MgVRuCo (space group F-43m), neutral Ru vacancy, 32-atom cell | r²SCAN | average outward displacement of the defect's nearest neighbors: -0.097 Å | largest displacement of a host atom: 0.259 Å
Al<sub>2</sub>CuCo (space group #225), neutral Al<sub>Cu</sub> center, 32-atom simulation cell | r²SCAN | average outward displacement of the defect's nearest neighbors: 0.071 Å | largest displacement of a host atom: 0.071 Å
ferroelectric alpha-potassium tetrabromozincate (space group #4), neutral V<sub>Br</sub> center (site 4 of 4), 28-atom simulation cell | r²SCAN | average outward displacement of the defect's nearest neighbors: -0.294 Å | largest displacement of a host atom: 0.314 Å
Sn<sub>5</sub>Ga<sub>3</sub>Ba<sub>2</sub> (space group #115), neutral V<sub>Ba</sub> center, 30-atom simulation cell | r²SCAN | average outward displacement of the defect's nearest neighbors: -0.037 Å | largest displacement of a host atom: 0.171 Å